| Compound | Symmetry | Case | Method | Remark | Result |
|---|---|---|---|---|---|
| Si₄O₅N₂/Si(001) interface | - | O atom (bonded to 2 Si at 1.64 to 1.65 Å with an angle of 153°; 2.5 Å from the defect's centre; 4.4 Å into the amorphous Si4O5N2 from the other interface) at a Si dangling bond (backed by two N and one O) with added OH (charge 0; 4.2 Å into the amorphous Si4O5N2 from the interface) in a stack | HSE06 ΔSCF | atoms' shifts narrowly missed their lab check; one small model of the interface | defect-induced shift in the O 1s binding energy of the same atom 0.21 eV |
| gaseous B(CF3) | - | name: (trifluoromethyl)boron | binary-encounter-Bethe (BEB) theory on G0W0 levels//ωB97X-D3(BJ) | this method missed its lab check | maximum total ionisation cross section by electron impact 6.79 Å² |
| the reaction Pt(CH3)3(Cp)* → Pt(CH2)(CH3)2(Cp)* + H* on Si-terminated PtSi(011) (axes b < a < c) precovered with 15.8 Si per nm² | - | 1.58 nm² cell | RPBE//rev-vdW-DF2 | the search may have missed a lower arrangement of the layer; it binds differently on the clean surface | transition-state destabilisation relative to the clean surface, both energies referenced to the gas (positive = less stable) 0.69 eV |
| Si₂CN₄ | Aea2 | Pᵢ | G₀W₀@r2SCAN + r2SCAN relaxation energies | a lower state may be missing; the host's gap may be too narrow; not converged with the cell's size; not checked against measurements | transition level ε(+/0) measured from the VBM 2.89 eV; transition level ε(0/−) measured from the VBM 3.34 eV |
| the gas-phase oxidative addition MoCl4 + H2S → MoH(SH)Cl4 | - | - | PW6B95-D3(BJ)//ωB97X-D3(BJ) | the same calculation in ωB97M-V missed its lab check on transition metals' reaction enthalpies; a species has a lower, rearranged form; the bond is only partly broken in the product | ΔH_rxn at 298 K 105.6 kJ/mol |
| rutile SnO₂ | P4₂/mnm | Cu_Sn, net spin 2 μB at charge -1 and 1 μB at charge -2 | r2SCAN meta-GGA | one charge would lose its carrier to a band; from an extrapolated curve; such barriers missed their lab check, and real ones can be far lower | Marcus barrier for electron capture in charge state -1 0.42 eV; hole capture barrier from Marcus theory (initial charge state -2) 0.73 eV |
| (110) face of bare copper | - | ordered monolayer of the carboxylic acid C7H6O2 (R-COOH → RCOO* + ½ H2, R = phenyl), 3.19 molecules per nm², 2 per cell | BEEF-vdW on rev-vdW-DF2 geometries | this kind of calculation missed its lab check; such changes were mostly too negative; a thicker slab binds a little more weakly | change in work function after coating (Δφ) -0.41 eV |
| (111) face of bare platinum | - | ordered monolayer of the carboxylic acid C13H23F3O2 (R-COOH → RCOO* + ½ H2, R = 12,12,12-trifluorododecyl), 4.28 molecules per nm², 2 per cell | rev-vdW-DF2 | - | gauche defect count of the molecular tails 0 per cell; average number of bonds to the surface 2 per molecule; mean bond length between adsorbate O and surface Pt 2.12 Å |